Computed values

## Cd₃BeSeTe₃ (Amm2), on the lattice of BeZn3SeTe3
DFT-PBEsol results
average nearest-neighbour interatomic distance: 2.424 Å
average distance from the Cd site to its 4 nearest neighbors: 2.612 Å

## Sn₄AgPd₃Ca₂ (P4̄m2), on the lattice of Ca2Pd3AgGa4
DFT-r2SCAN results
average nearest-neighbour interatomic distance: 2.652 Å
mean first-shell distance at the Sn site: 2.564 Å

## CuSrSe₂ (Cmcm), on the lattice of SrCuS2
DFT-r2SCAN results
average nearest-neighbour interatomic distance: 2.438 Å
mean first-shell distance at the Se site: 2.306 Å

## gamma-TaNO, +0.75% shear strain between [100] and [010]
DFT-r2SCAN results
average nearest-neighbour interatomic distance: 1.947 Å
minimum first-shell coordination distance d_min of O: 1.915 Å
maximum distance from O to its first-shell neighbors: 1.979 Å

## BiSb₃S₂Se₂Te₂ (Pm), -3.6% uniaxial strain along [100], other dimensions held
HSE06+D3 results
average nearest-neighbour interatomic distance: 2.760 Å
minimum first-shell coordination distance d_min of Se: 2.934 Å
maximum distance from Se to its first-shell neighbors: 3.030 Å

## Sc6CSb (R-3), on the lattice of Ti6CSb
DFT-r2SCAN results
average nearest-neighbour interatomic distance: 2.211 Å
mean first-shell distance at the Sc site: 2.113 Å

## ZnMg₂As₂ (Ibam), on the lattice of Mg2ZnSb2
DFT-r2SCAN results
average nearest-neighbour interatomic distance: 2.698 Å
average distance from the As site to its 7 nearest neighbors: 2.906 Å

## ordered WSSe₀.₅Te₀.₅ (P3m1), -3% biaxial strain in the (0001) plane, other dimensions held
r²SCAN+D3(BJ) results
average nearest-neighbour interatomic distance: 2.466 Å
minimum first-shell coordination distance d_min of Te: 2.694 Å
maximum distance from Te to its first-shell neighbors: 2.694 Å

## LaSm3N4 (Pm-3m), -3.6% uniaxial strain along [110], other dimensions held
DFT-PBEsol results
average nearest-neighbour interatomic distance: 2.480 Å
minimum first-shell coordination distance d_min of Sm: 2.480 Å
maximum distance from Sm to its first-shell neighbors: 2.525 Å

## MgZnBi4Se8 (R3m), on the lattice of MgZnIn4Se8
DFT-HSE06 results
average nearest-neighbour interatomic distance: 2.652 Å
mean first-shell distance at the Bi site: 2.870 Å

## SnIr₂Mn (Fm3̄m), on the lattice of MnIr2Ga
DFT-PBEsol results
average nearest-neighbour interatomic distance: 2.603 Å
average distance from the Sn site to its 8 nearest neighbors: 2.603 Å

## LaNa2BiS4 (P-1), -3% uniaxial strain along [001], other dimensions held
DFT-r2SCAN results
average nearest-neighbour interatomic distance: 2.817 Å
minimum first-shell coordination distance d_min of Na: 2.798 Å
maximum distance from Na to its first-shell neighbors: 3.018 Å

## Sn3Ti2SSe9 (P3m1), on the lattice of Sn3Zr2SSe9
r²SCAN+rVV10 results
average nearest-neighbour interatomic distance: 2.659 Å
average distance from the Ti site to its 6 nearest neighbors: 2.614 Å

## CoPS3 (C2/m)
r²SCAN+rVV10 results
remark: doubtful: two programs disagree under rev-vdW-DF2
average nearest-neighbour interatomic distance: 2.116 Å

## 2H-NbSe2 (P63/mmc), +2% uniaxial strain along [11-20], other dimensions held
r²SCAN+D3(BJ) results
average nearest-neighbour interatomic distance: 2.599 Å
minimum first-shell coordination distance d_min of Se: 2.599 Å
maximum distance from Se to its first-shell neighbors: 2.611 Å

## TiCo3Ni2 (Amm2), on the lattice of FeCo3Ni2
DFT-PBEsol results
average nearest-neighbour interatomic distance: 2.419 Å
average distance from the Ti site to its 12 nearest neighbors: 2.477 Å